crystal & space group & theory & shear modulus [GPa] & Young's modulus (Y) [GPa] \\
\hline
Zr5Pb3O & P63/mcm & DFT-PBEsol & 58 & 150 \\
LaPaO4 & R-3m & DFT-r2SCAN & 80 & 210 \\
LiAlSi2As4 & P-42c & DFT-r2SCAN & 38 & 96 \\
MgPS3F & R-3 & r2SCAN+rVV10 & 15 & 37 \\